PBEsol+SOC gives Co substituting for Mg (site 2 of 2) in Mg2SiO4 (space group P-3m1) (1 in 12) a net spin magnetic moment per cell of 2.998 μ_B, a maximum site-projected spin moment of 2.544 μ_B and a maximum absolute local orbital moment of 0.211 μ_B.
r2SCAN+rVV10 predicts that Sn substituting for In in InGa5S6 (space group P3m1) (1 in 4) (remark: doubtful) has a net spin magnetic moment per cell of 0.333 μ_B and a maximum site-projected spin moment of 0.054 μ_B.
r2SCAN-L predicts that substitutional Nb on the Co site in B2 cobalt monosilicide (x_Nb = 25%) (remark: doubtful) has a net spin magnetic moment per cell of 0.905 μ_B and a maximum site-projected spin moment of 0.422 μ_B.
r2SCAN+rVV10 predicts that substitutional S on the O site (site 2 of 4) in FeNbO4 (ferric niobate) (space group C2/m) (1 in every 24 substituted) (remark: not the ground state) has a net spin magnetic moment per cell of 30 μ_B and a maximum site-projected spin moment of 4.039 μ_B.
LDA+U gives a neutral O-site vacancy in HNiOF (space group R3m) (cell size N_atoms = 28) a net spin magnetic moment per cell of 14 μ_B and a maximum site-projected spin moment of 1.744 μ_B.
r2SCAN+D4 predicts that substitutional Bi on the Zn site in ZnBr2 (zinc(II) bromide) (space group P42/nmc) (1 in every 8 substituted) has a net spin magnetic moment per cell of 1 μ_B and a maximum site-projected spin moment of 0.430 μ_B.
r2SCAN+rVV10 gives substitutional Se on the In site in chalcopyrite copper indium disulfide (1 in every 8 substituted) a net spin magnetic moment per cell of 0.998 μ_B and a maximum site-projected spin moment of 0.174 μ_B.
DFT-HSE06 gives Zr9Si15Ge2C22 (space group P3) (near pair) (remark: doubtful) a net spin magnetic moment per cell of 0.000 μ_B.